DFT results

With GGA-PBEsol, we obtain for strontium hexafluorotitanate (R-3m) an energy of formation of -3.6 eV per atom.

Calculations on Ag<sub>5</sub>In<sub>2</sub>Sn intermetallic (I4/mmm) with GGA-PBEsol yield an energy of formation of 0.0 eV per atom.